crystal, case, theory, remark, result
cubic SrTiO₃ (Pm-3m) containing 1.0×10²¹ cm⁻³ substitutional Ce on Ti sites (6.25% site fraction), "periodic dopants in the neutral charge state, lattice vectors of the r2SCAN-relaxed undoped host, spin-orbit effects omitted", TASK on r2SCAN geometries, not checked against measurements; forms that distort the whole host were lower, mean energy of the Ce f level in the conduction band (above the valence band edge) 3.78 eV; bottom of the Ce f level in the conduction band (above the valence band edge) 3.30 eV; top of the Ce f level in the conduction band (above the valence band edge) 4.35 eV; filling of the Ce f level in the conduction band 0.0 %; share on Ce of the Ce f level in the conduction band 60 %
Ti_Co at the Si-terminated CoSi₂(111)/Ta-terminated WC-type TaN(0001) coincidence interface, "solute on an Co site, 1.2 Å from the interface, 0.86 nm²/solute, 7:12 matched surface cells, rotated 10.9°, TaN strained by -2.2%/-2.2%", DFT-r2SCAN, "not checked against measurements; an idealized interface, with no sites tried inside the TaN", "segregation energy from its most stable form, off the lattice sites beside an empty Co site, in bulk CoSi2 (negative if bound) 0.09 eV"
pyridine adsorbed on α-cristobalite SiO2(101) with 4.9 Si-H per nm², "molecular adsorption, coverage 0.61 nm⁻²", rev-vdW-DF2//r2SCAN+rVV10, not checked against measurements, ΔE_ads (negative means binding) -0.31 eV
gaseous TiH2I2, -, ωB97X-D3(BJ), -, permanent electric dipole moment (μ) 0.07 D